Simulation summary

Formula  Case  Method  Remark  in-plane stress along the 6.91 Å cell edge in the bulk crystal at the same strain (tensile positive) [GPa]  Tension-positive in-plane stress of the strain-matched bulk at right angles to the 6.91 Å cell edge [GPa]  Magnitude of the in-plane shear stress along the 6.91 Å cell edge in the bulk crystal at the same strain [GPa]
freestanding nanosheet of polar Pmn2_1-phase HfO₂ with (011) faces and 5 cation layers  indexed using lattice parameters 3.4, 5.1 and 3.8 Å, applied biaxial strain of +1.5%, nothing adsorbed  r2SCAN+rVV10  not checked against measurements  3.60  5.55  0.00